[DFT-r2SCAN] PtY₂Zn₃ in Pmm2, Al_{Zn} defect (next to 2 Pt and 1 Zn), 1 out of 24: substitutional energy = -0.2 eV
[DFT-r2SCAN] Hf5MnRh4 in P4/mmm (remark: doubtful): density of states N(E) averaged over approximately EF ± 0.2 eV = 0.727 states/eV per atom
[PBE0] Al₂As₂InP in P3m1, As_{In}⁰ defect (next to 3 As and 1 P), 48 atoms/cell: computed largest energy gap near the Fermi level = 1.580 eV, computed E_gap (HOMO-LUMO) = 1.580 eV
[DFT-r2SCAN] Mg2Y3In in P4/mmm, (110) surface, 8.0 Å film: work function = 3.7 eV
[r2SCAN+rVV10] LaNiSb in P63/mmc, (11-20) surface, 10.9 Å film: surface energy γ = 1.4 J/m2
[r2SCAN+rVV10] As₂CrLa in R3̄m, (112̄0) surface, slab thickness = 4.0 Å: magnetic moment per atom = 0.8 μ_B/atom
[DFT-PBEsol] Al₂C₂CrTi₃ in P3m1, Zr_{Ti} defect (site 3 of 3), 1 out of 12: substitutional energy = 0.6 eV
[DFT (LDA)] CaZn3Al in I4mm (remark: doubtful: it includes the strain energy of another functional's geometry): formation energy per atom = -0.2 eV/atom